## reaction Ru(C2H5)Cp(CO)2* → Ru(CH3CH)Cp(CO)2* + H* on Ru(10-15) precovered with 1.8 (Cp) per nm², periodic surface cell of 1.69 square nanometres
rev-vdW-DF2 results
remark: this method missed its lab check on clean surfaces' barriers; the barrier may be far too high, as the path may not begin at the reactant's lowest pose; it binds differently on the clean surface
energy of the transition state less that on the clean surface, both relative to the gas: 0.07 eV